Computed values

formula, symmetry, case, functional, remark, result
WMoCo3Al3, Pmm2, -, hybrid DFT (HSE06), -, V/N 13.6 Å³/atom
FeIn, P6/mmm, uud state, r2SCAN+SOC, -, mean density of states in a window of roughly ±0.2 eV centred on EF 0.647 states/eV per atom; maximum local spin moment 2.708 Bohr magnetons; highest atom-resolved orbital moment mL in absolute value 0.048 Bohr magnetons
MnCoPt2Ni2, P2/m, -, DFT-PBEsol, -, V/N 12.4 Å³/atom
ordered ZnSiP1.5Sb0.5, C2, -, hybrid DFT (HSE06), -, effective mass of electrons 0.29 m₀
TiNb2MoS8, Imm2, in the ZrNb2MoS8 lattice, r2SCAN+D3(BJ), -, ⟨dNN⟩ 2.452 angstrom; average Ti-site bond length (6 nearest neighbors) 2.458 angstrom
InGaAlTe3, Cm, "biaxial ε∥ = +2.4%, (001) plane", PET-MAD-S 1.6+D3(BJ) (machine-learned potential), -, V/N 33.7 Å³/atom
RuGaO4, P21/c, -, MACE-MPA-0 (machine-learned potential), without LO-TO splitting, highest-frequency Γ mode without LO–TO splitting 647 1/cm
InSeBr (indium selenide bromide), P2_1/m, -, SCAN, -, orientationally averaged effective hole mass (harmonic average) 1.063 m₀